Computed values

amorphous SiO2 with 4.1 OH per nm², reaction O-H* + HfI4 → O-HfI3* + HI at a full inhibitor layer of bis(dimethylamino)dimethylsilane (bound by SiMe2(NMe2)2 + H* → SiC4H12N* + C2H7N; 2.1 per nm²), 1.45 nm² cell, gas at 10 Pa
functional: transition-state theory on HSE06-D3(BJ)//r²SCAN+rVV10
remark: not checked against measurements; one patch of a glass that a learned potential made; the slab has a lower form; with estimated vibrations
Arrhenius activation energy Ea with the adsorbed state as initial state, T = 250 °C: 0.63 eV
log10[k(250 °C)/s⁻¹] for the adsorbed precursor state reacting: 7.1
log10 of the reverse rate constant in s⁻¹ at 250 °C: 10.7
log10 of the reaction probability per impingement at T = 250 °C: -2.3